A surface Zn atom (bonded to 3 O, and to F of the adsorbate; 1.0 Å below the adsorbate-free surface's top heavy atom; Zn-O 1.92 to 1.97 Å, Zn-adsorbate F 1.97 Å) beside the adsorbed product of the step WF5* → WF4* + F* (earlier: WF6 dissociates at its bond to F) on pristine (10-10)-oriented slab of wurtzite-phase ZnO (surface concentration Γ = 0.75 nm⁻²) was studied in r²SCAN ΔSCF on r²SCAN+rVV10 geometries (remark: its lab check passed, but had no case like this; its calibration, in a metal, may not carry over; the product may have lower forms), where its BE(Zn 2p3/2) relative to E_vac of the surface prior to adsorption (single-line experimental calibration) equals 1026.93 eV.